First-principles data

gaseous CI3, name: triiodomethyl radical by PBE0-D3(BJ)//ωB97X-D3(BJ) → adiabatic ionization energy 7.49 eV
gaseous Pt(CO)(NCMe), name: (acetonitrile)(carbonyl)platinum by ωB97M-V//ωB97X-D3(BJ) (remark: not checked against measurements) → adiabatic ionization energy 7.50 eV
gaseous AlClBr, name: bromochloroaluminium by B2GP-PLYP-D3(BJ)//ωB97X-D3(BJ) → adiabatic ionization energy 7.67 eV
gaseous IrBr2, name: iridium dibromide by CCSD(T)//ωB97X-D3(BJ) (remark: not checked against measurements; a ground state's spin is unsure) → adiabatic ionization energy 9.66 eV
gaseous MoCl6, name: molybdenum hexachloride by B2GP-PLYP-D3(BJ)//ωB97X-D3(BJ) (remark: not checked against measurements) → adiabatic ionization energy (the cation is rearranged) 9.51 eV, vertical electron affinity 4.15 eV, adiabatic electron affinity 4.42 eV, anion vertical detachment energy 4.37 eV
gaseous AsF2Br, name: bromodifluoroarsine by r2SCAN-D4//ωB97X-D3(BJ) (remark: not checked against measurements) → adiabatic ionization energy 10.90 eV, adiabatic electron affinity 1.45 eV, anion vertical detachment energy 3.41 eV
gaseous AsMe2, name: dimethylarsenic by B2GP-PLYP-D3(BJ)//ωB97X-D3(BJ) → adiabatic ionization energy 7.83 eV
gaseous tBuBr, name: tert-butyl bromide by CCSD(T)//ωB97X-D3(BJ) (remark: not checked against measurements) → adiabatic ionization energy (the cation is in loosely held pieces) 9.63 eV, adiabatic electron affinity (the anion is in loosely held pieces) 0.58 eV, anion vertical detachment energy (the anion is in loosely held pieces) 3.27 eV
gaseous MeSO3H, name: methanesulfonic acid by r2SCAN-D4//ωB97X-D3(BJ) → adiabatic ionization energy 10.51 eV
gaseous Zn(NHtBu), name: (tert-butylamido)zinc by B2GP-PLYP-D3(BJ)//ωB97X-D3(BJ) (remark: not checked against measurements; the ion is at best metastable) → adiabatic ionization energy 7.31 eV
gaseous CrI3, name: chromium triiodide by CCSD(T)//ωB97X-D3(BJ) (remark: not checked against measurements) → adiabatic ionization energy (the cation is rearranged) 8.98 eV, adiabatic electron affinity 3.97 eV
gaseous IrOF4, name: tetrafluorooxoiridium by ωB97M-V//ωB97X-D3(BJ) (remark: not checked against measurements) → adiabatic ionization energy 11.59 eV, adiabatic electron affinity 4.64 eV, anion vertical detachment energy 5.19 eV